First-principles data

compound	system	theory	work function Φ [eV]
D03 Fe₃Ga	(311)-oriented surface	r²SCAN	4.00